Computed values

Calculations on rutile (TiO2) (+3.6% shear, axes [110] and [001]) with Buckingham (force field) yield a total energy per atom referenced to zero strain of 5.032 meV/atom and a shear stress of 4.421 GPa.
Calculations on NiSi (Pmmn) (+3.38% shear, axes [001] and [010]) with PET-OMat-S (machine-learned potential) yield a total energy per atom referenced to zero strain of 4.709 meV/atom and a shear stress of 3.897 GPa.
Calculations on rock-salt InTe (+2.4% equibiaxial strain in (111)) with r2SCAN (remark: doubtful) yield a total energy per atom referenced to zero strain of 6.679 meV/atom.
Calculations on ilmenite-type LiNbO3 (-1% equibiaxial strain in (11-20)) with PBEsol yield a total energy per atom referenced to zero strain of 1.075 meV/atom and an average in-plane normal stress (+ tensile, − compressive) of -1.588 GPa.
With r2SCAN, we obtain for K2Li2SnTe4 (Fmm2) (+3.6% equibiaxial strain in (001)) a total energy per atom referenced to zero strain of 10.30 meV/atom and an average in-plane normal stress (+ tensile, − compressive) of 1.325 GPa.
Calculations on BaZnO2 (P3121) (-2.4% [0001] uniaxial strain) with r2SCAN yield a total energy per atom referenced to zero strain of 2.808 meV/atom and a tension-positive uniaxial stress of -2.228 GPa.
Calculations on NaInSe2 (P-3m1) (-3% biaxial (0001) strain at constant perpendicular cell length) with PET-OMat-S (machine-learned potential) yield a total energy per atom referenced to zero strain of 15.74 meV/atom and an average in-plane normal stress (+ tensile, − compressive) of -3.659 GPa.
With optB88-vdW, we obtain for LaYCu2S4 (P-3m1) (+1.5% equibiaxial strain in (11-20)) a total energy per atom referenced to zero strain of 4.355 meV/atom and an average in-plane normal stress (+ tensile, − compressive) of 1.657 GPa.
Calculations on CdI2-type SiS2 (+0.5% [11-20] uniaxial strain) with r2SCAN+D3(BJ) yield a total energy per atom referenced to zero strain of 0.287 meV/atom and a tension-positive uniaxial stress of 1.010 GPa.
Calculations on PdCoO2 delafossite (+1% [0001] uniaxial strain) with PBEsol yield a total energy per atom referenced to zero strain of 1.424 meV/atom and a tension-positive uniaxial stress of 4.619 GPa.
With LDA, we obtain for GaAl2As3 (P3m1) (+2.4% biaxial strain in the (11-20) plane) a total energy per atom referenced to zero strain of 12.09 meV/atom and an average in-plane normal stress (+ tensile, − compressive) of 3.573 GPa.
With r2SCAN+rVV10, we obtain for Y2AlInO6 (Cm) (-3% biaxial strain in the (100) plane) a total energy per atom referenced to zero strain of 21.32 meV/atom and an average in-plane normal stress (+ tensile, − compressive) of -9.207 GPa.